First-principles data

Crystal & Space group & System & measured & Method & Remark & Result \\
\hline
Ti6Mn9Ga2Si & R-3m & - & - & r²SCAN & - & formation energy -0.27 eV/atom \\
IrO(NO3)2 & P1 & - & - & r²SCAN+rVV10 & - & formation energy -0.35 eV/atom \\
FeIr3 & I4/mmm & double counting: fixed, kelvin: 600 & - & r²SCAN+DMFT at 600 K with a fixed double counting, paramagnetic & - & paramagnet's gap by DMFT 0.0 eV; largest instantaneous local moment along one axis by DMFT 2.09 μB \\
Cr5B2 & P4/mbm & - & - & r²SCAN & - & magnetic moment 0.25 μB/atom \\
BaCrMoTe4 & P1 & - & - & r²SCAN & the magnetic order is undecided & magnetic moment 0.41 μB/atom \\
TiNb2O6 & P42/mnm & - & - & r²SCAN+U+rVV10 & - & volume 11.3 Å³/atom \\
LiMn2In & F-43m & (111) surface & - & r²SCAN & - & surface energy 1.20 J/m2 \\
NbV2As3 & P-6m2 & - & - & r²SCAN & - & formation energy -0.69 eV/atom \\
LaBiZnO4 & Pnma & no spin & - & r²SCAN+rVV10 & - & density 7.04 g/cm³; cohesive energy 5.06 eV/atom \\
CrPt & C2/m & - & CrPt (CuAu (L1_0) type, P4/mmm): ordered moment = 2.24 μB (for Cr, 298 K, neutron diffraction) & r²SCAN & - & largest atomic moment 3.29 μB; magnetisation 0.00 T; size of the spin polarisation at Fermi level 0.00 %; lead of parallel spins over the best other order -501 meV per magnetic atom \\
ZrWSe4 & P2/m & - & - & r²SCAN+rVV10 & - & density 6.87 g/cm³; energy above competing phases 87 meV/atom; cohesive energy 5.20 eV/atom; states at Fermi level 0.06 per eV per atom \\
NiCoSe4 & P2/m & - & - & r²SCAN & - & shear modulus 20 GPa; Young's modulus 53 GPa \\
Ba3Nb2Mo2O12 & Fdd2 & - & - & r²SCAN & - & energy above competing phases 40 meV/atom; states at Fermi level 0.11 per eV per atom \\
TlTeF5 & Pnma & - & - & r²SCAN+rVV10 & - & magnetic moment 0.00 μB/atom \\
CuGe2Sb2 & P4/mmm & - & - & r²SCAN+rVV10 & - & density 6.95 g/cm³; energy above competing phases 218 meV/atom; cohesive energy 3.35 eV/atom; states at Fermi level 0.42 per eV per atom \\
B2TeS2 & P2/m & - & - & r²SCAN+rVV10 & - & density 3.95 g/cm³; energy above competing phases 27 meV/atom; cohesive energy 4.62 eV/atom; states at Fermi level 0.10 per eV per atom \\
Cd5MnO4(OH)7F2 & P3m1 & - & - & HSE06 & - & calculated band gap 2.87 eV \\
YPtCrO5 & P21/c & - & - & r²SCAN+U & - & largest atomic moment 2.37 μB; magnetisation 0.00 T; lead of parallel spins over the best other order -7 meV per magnetic atom \\
NaSr11Ti8V4N24 & P4mm & - & - & GGA-PBEsol & the magnetic order is undecided & magnetic moment 0.00 μB/atom \\
TeO3 (tellurium(VI) oxide) & P41212 & (101) slab & - & r²SCAN & perhaps lowered by a distortion & surface energy 0.12 J/m2 \\
FeSnSe3 & C222 & - & - & r²SCAN+rVV10 & - & calculated band gap 0.42 eV \\
K2ZnSb2Te5 & P21/m & - & - & HSEsol & - & volume 34.8 Å³/atom \\
Mn2Co4Ga & Pmmn & - & - & r²SCAN & - & formation energy -0.19 eV/atom \\
Ti3B2 & Pmn21 & - & - & r²SCAN & - & volume 12.0 Å³/atom \\